Q: What does r²SCAN+rVV10 give for polar orthorhombic (Pca21) HfO₂ with Be on 3.12% of the cation sites and compensating vacancies on 1.56% of the O sites (clamped to the polar phase's (001) plane at +2% biaxial strain, in its own lowest orientation, one quasi-random Hf31BeO63 cell)?
A: The effective coordination number of beryllium is 3.0, the mean bond length of beryllium atoms is 1.578 angstrom, the effective coordination number of hafnium is 6.5, the mean bond length of hafnium atoms is 2.133 angstrom, the effective coordination number of oxygen is 3.2 and the mean bond length of oxygen atoms is 2.109 angstrom.

Q: What does r²SCAN+rVV10 give for polar orthorhombic (Pca21) ZrO₂ with Be on 3.12% of the cation sites and compensating vacancies on 1.56% of the O sites (clamped to the polar phase's (111) plane at 0% biaxial strain, in its own lowest orientation, one quasi-random Zr31BeO63 cell)?
A: The effective coordination number of beryllium is 3.0, the mean bond length of beryllium atoms is 1.564 angstrom, the effective coordination number of zirconium is 6.6, the mean bond length of zirconium atoms is 2.140 angstrom, the effective coordination number of oxygen is 3.3 and the mean bond length of oxygen atoms is 2.114 angstrom.